Calculations on MgAuAl [F-43m] with MACE-MPA-0 (machine-learned potential) yield a lowest optical phonon at the zone centre (negative if imaginary) of 175.6 cm⁻¹.

Calculations on Hf2ZrGeO8 [Pm, No. 6] with DFT (r2SCAN) yield a calculated smallest direct gap of 3.702 eV.

Calculations on HfTiC2 [Pmmn, No. 59] with PET-OMAD-S (machine-learned potential) yield a formation energy of -0.92 eV per atom.

Calculations on HfMoN2 [P-6, No. 174] with MACE-MPA-0 (machine-learned potential) yield a shear modulus (Hill average) of 53.83 GPa, a Young's modulus (Hill average) of 148.3 GPa, an elastic constant C11 of 265.7 GPa, an elastic constant C12 of 176.6 GPa, an elastic constant C13 of 152.6 GPa and an elastic constant C33 of 323.1 GPa.

With DFT (PBE), we obtain for Li6Cl5I [Cmmm, No. 65] a hole mass (harmonic mean over directions) of 0.996 m_e.

With DFT (r2SCAN), we obtain for In4SeS3 [Pm, No. 6] (remark: without LO-TO splitting) a highest zone-center phonon frequency of 326 cm⁻¹.

Calculations on FePt3B4 [Pm, No. 6] with DFT (PBEsol) yield a mean distance from the Pt site to its 7 nearest neighbours of 2.377 Å.

Calculations on Cd2AsCl [P3m1] with DFT (PBE) yield a lattice constant a of 4.509 Å, a lattice constant c of 7.073 Å, a density of 4.470 g/cm³ and a mean distance to the nearest neighbour of 2.648 Å.